Calculated properties

At the RPBE//r2SCAN+rVV10 level, a neutral S atom on C's site in clean diamond (001) 2x1 (1.01 nm² simulation cell) (remark: r2SCAN+rVV10 missed its lab check; a carrier lies partly on the slab's underside; its electronic state is in doubt; the reference's carrier lies at the surface, so it depends on that one's depth) shows a ΔE(9→top), negative when favorable of -9.88 eV, a segregation energy from the ninth to the third atomic layer (between the dimer rows), negative if favourable of -3.62 eV, an energy change on moving the atom from the ninth to the third layer, beneath a dimer row of -3.58 eV, a ΔE_seg (L9 → L4, trough site between dimer rows), <0 favourable of -2.69 eV, a segregation energy from the ninth to the fourth atomic layer (under a dimer row), negative if favourable of -1.67 eV and an E_seg, 9th → 6th layer (negative if favorable) of -0.74 eV.